Computed values

- gas-phase ion-pair formation e⁻ + AsH2(NEt2) → AsH(NEt2)⁺ + H⁻ + e⁻: ωB97M-V//ωB97X-D3(BJ) (remark: not checked against measurements) thermochemical threshold at 0 K 8.62 eV
- the reaction Ir(C2H4)* → Ir* + C2H4* on Al/Ir-terminated IrAl(110): r2SCAN+rVV10//rev-vdW-DF2 (remark: the same calculation in rev-vdW-DF2 missed its lab check; no saddle was found on the path) E_max(proposed path) − E(adsorbed reactant) 1.14 eV